DFT results

- metal-insulator-metal stack of monoclinic (010) ZrO2 with (001) TiN electrodes and an additional oxygen dose of 5.5 × 10¹⁴ atoms/cm², Ti atom (bonded to 5 N at 1.96 to 2.16 Å and 1 O at 2.16 Å; bonded to the added O; 2.2 Å into the electrode from the electrode's other outer plane) at O on N's site (4.3 Å into the electrode from the electrode's outer plane) in a stack: LAK ΔSCF on r2SCAN geometries (remark: atoms' shifts narrowly missed their lab check; one small model of the interface) Ti 2p core-level shift (CLS) referenced to the same atom in the defect-free cell 0.11 eV
- orthorhombic-phase Hf0.5Zr0.5O2 with TiN(111) top and bottom electrodes, Ti atom (bonded to 3 N at 2.04 to 2.13 Å, 1 O at 2.25 Å and 1 Si at 2.57 Å; bonded to the added Si; in the electrode's outer plane that the polarization points towards) at Si on Zr's site (2.1 Å into the orthorhombic Hf0.5Zr0.5O2 from the electrode's outer plane that the polarization points towards) in a stack: LAK ΔSCF on r2SCAN geometries (remark: atoms' shifts narrowly missed their lab check; one small model of the interface; includes a wider rearrangement of the stack; atoms move off their sites; the stack's own moments are left out) Ti 2p core-level shift (CLS) referenced to the same atom in the defect-free cell -0.34 eV
- m-zirconium(IV) oxide, Ti substituting for Zr complexed with interstitial O (Ti_Zr–O_i), charge 0, atom: Ti with 7 O at 1.88 to 2.35 Å, part of the defect: HSE06 ΔSCF on r2SCAN geometries (remark: such values missed their lab check, which had only other elements) Ti 2p XPS chemical shift vs. Ti on the Zr site (q = 0) 0.00 eV
- HfZrO4 (Pc), Mg on Hf's site next to Ti on Hf's site, polar orthorhombic phase, Hf and Zr in alternate (001) planes, charge -2, atom: Ti with 7 O at 1.80 to 2.46 Å, part of the defect: HSE06 ΔSCF on r2SCAN geometries (remark: such values missed their lab check, which had only other elements) Ti 2p XPS chemical shift vs. Ti on the Hf site (q = 0) -0.55 eV
- 4H-carborundum (P6_3mc), S substituting for C complexed with Ti substituting for Si (S_C–Ti_Si), 4H polytype, charge +2, on the C site with 4 Si at 1.89 Å and the Si site with 4 C at 1.88 to 1.89 Å, atom: Ti with 4 C at 1.97 to 2.25 Å, 1 S at 2.46 Å and 3 Si at 2.62 Å, part of the defect: PBEsol ΔSCF on r2SCAN geometries (remark: such values missed their lab check, which had only other elements) Ti 2p XPS chemical shift vs. Ti on the Si site (q = 0) 0.62 eV
- monoclinic hafnium(IV) oxide, N substituting for O complexed with Ti substituting for Hf (N_O–Ti_Hf), charge +3, on the O site with 3 Hf at 2.04 to 2.14 Å, atom: Ti with 6 O at 1.91 to 2.51 Å and 1 N at 1.99 Å, part of the defect: PBEsol ΔSCF on r2SCAN geometries (remark: such values missed their lab check, which had only other elements) Ti 2p XPS chemical shift vs. Ti on the Hf site (q = 0) 0.15 eV
- hafnon (hafnium(IV) silicate), N substituting for O complexed with Ti substituting for Hf (N_O–Ti_Hf), charge -1, atom: Ti with 1 N at 1.83 Å and 7 O at 2.08 to 2.49 Å, part of the defect: r2SCAN ΔSCF (remark: such values missed their lab check, which had only other elements) Ti 2p XPS chemical shift vs. Ti on the Hf site (q = 0) -1.45 eV, initial-state Ti 2p binding-energy shift with respect to the Ti_Hf defect with charge 0 -1.64 eV, final-state component of the Ti 2p CLS (vs. Ti_Hf with q = 0) 0.19 eV
- monoclinic HfO2(001) between Ti3AlC(001) electrodes, Ti atom (bonded to 1 H at 1.81 Å, 1 C at 2.16 Å and 3 Al at 2.67 to 2.83 Å; bonded to the added H; in the electrode's outer plane) at H on O's site (1.6 Å into the monoclinic HfO2(001) from the electrode's outer plane) in a stack: LAK ΔSCF on r2SCAN geometries (remark: atoms' shifts narrowly missed their lab check; one small model of the interface; the stack's own moments are left out) Ti 2p core-level shift (CLS) referenced to the same atom in the defect-free cell -0.21 eV